DFT results

ZnFeF4 (Cmmm), (010) surface, ending in F over ZnFeF2 / r²SCAN+U / azimuthally averaged tensile surface stress 0.6 N/m
4H-SiC (P63mc), Ga on Si's site next to a vacancy of Si / HSE06 (remark: Ga_Si–v_Si(0) can rearrange into a lower defect; Ga_Si–v_Si(-1) can rearrange into a lower defect; Ga_Si–v_Si can rearrange into a lower defect) / charge-state transition level (0/-) referenced to the VBM 0.73 eV / charge-state transition level (0/-) under the CBM 2.41 eV
Cd4Te3Se (P-43m), Cd vacancy / r²SCAN+rVV10 with HSE06 band edges / photoluminescence linewidth at 300 K for recombination of a conduction-band electron with the defect in charge state -1 0.32 eV
Pt<sub>3</sub>Ga<sub>7</sub> intermetallic (Im-3m), neutral platinum vacancy, Pt-rich / r²SCAN / E<sub>f</sub> 2.65 eV
YIr<sub>6</sub>Ge<sub>3</sub>Si(10-10) (P-6m2), top layer 2 Ge, then Ir / r²SCAN / electron work function 4.84 eV
tetragonal SiS2 (I-42d), interstitial S / HSE06 / charge-state transition level (2+/0) referenced to the VBM 0.59 eV / charge-state transition level (2+/0) under the CBM 3.61 eV / charge-state transition level (0/2-) referenced to the VBM 3.58 eV / charge-state transition level (0/2-) under the CBM 0.62 eV
GaSiAsSe (P3m1) / r²SCAN+rVV10 / calculated bandgap in the monolayer limit 2.29 eV / calculated smallest direct gap of the isolated layer 2.76 eV
magnesium cadmium telluride (MgCd<sub>2</sub>Te<sub>3</sub>) (Cc), nitrogen-on-tellurium substitution, site 4a at 0.38 0.42 0.13 / HSE06 (remark: further charges may be stable) / charge-state transition level (+/-) referenced to the VBM 0.13 eV / charge-state transition level (+/-) under the CBM 2.02 eV
orpiment (As<sub>2</sub>S<sub>3</sub>), fluorine-on-sulfur substitution, site 4e at 0.06 0.71 0.12 / r²SCAN+rVV10 with HSE06 band edges / zero-phonon transition energy for electron capture by the q = +1 defect 1.42 eV / reorganization energy for electron capture by the q = +1 defect 0.85 eV / emission maximum assuming radiative electron capture by a center of charge +1 0.57 eV / photoluminescence linewidth at 300 K for recombination of a conduction-band electron with the defect in charge state +1 0.51 eV
Zr<sub>2</sub>NiPdCu<sub>2</sub>In<sub>2</sub>(100) (P-4m2), top layer ZrPdCuIn, then ZrNiCuIn / r²SCAN / electron work function 4.22 eV
zinc-blende GeSi(110) (F-43m), top layer GeSi, then GeSi, from the bulk band edges / r²SCAN / electron affinity (EA) 4.22 eV
h-BN (P63/mmc), interstitial H / HSE06 (remark: The perfect crystal gains by a distortion that a defect or a carrier set off in another calculation, so it is probably unstable at 0 K, and these numbers are for the undistorted form) / charge-state transition level (+/-) referenced to the VBM 2.85 eV / charge-state transition level (+/-) under the CBM 2.02 eV
Zn<sub>2</sub>Si<sub>2</sub>As<sub>3</sub>P(100) (C2), top layer a half-occupied layer of As, then ZnSi / r²SCAN / E<sub>surf</sub> 1.04 J/m2
Zr2MoO6 (P-1), (201) surface, ending in Zr2MoO6 over Zr2MoO6 / r²SCAN+U / E<sub>surf</sub> 1.86 J/m2
spinel AgIn<sub>5</sub>S<sub>8</sub>, nitrogen-on-sulfur substitution, site 16e at 0.38 0.38 0.38, in the growth that favours it most / r²SCAN with HSE06 band edges / formation energy at the VBM for charge state +3 2.46 eV / formation energy at the VBM for charge state +2 2.54 eV / formation energy at the VBM for charge state 0 3.47 eV / formation energy at the VBM for charge state -1 3.65 eV
scandium gold aluminum germanide (ScAuAl<sub>4</sub>Ge<sub>2</sub>) (R-3m), (10-11)-oriented surface, top layer a half-occupied layer of Sc, then Al / r²SCAN / change in distance of the outermost Sc atoms from the slab midplane on relaxation -0.48 Å